At the HSE06 level, Ti_i in Si (charge 0, spin 1, about C3v symmetry, nucleus: Si with 4 Si at 2.35 to 2.42 Å and 1 Ti at 2.75 Å, 2.75 Å from the atom with the most spin, mean of 3 alike) (remark: the ground state is unsure; the isotropic part lacks core polarization) shows an isotropic ²⁹Si hyperfine coupling a of -0.73 MHz and an axial ²⁹Si hyperfine coupling b (A∥ = a + 2b) of -5.12 MHz. At the HSE06 level, vanadium incorporated on the Si sublattice paired with a C self-interstitial in 4H-SiC in P63mc, #186 (4H polytype, charge +2, spin 1/2, on the quasi-cubic site of Si, about Cs symmetry, nucleus: Si with 4 C at 1.86 to 1.92 Å, 3.55 Å from the atom with the most spin, mean of 2 alike) (remark: the isotropic part lacks core polarization) shows an isotropic ²⁹Si hyperfine coupling a of -55.3 MHz and an axial ²⁹Si hyperfine coupling b (A∥ = a + 2b) of -6.14 MHz.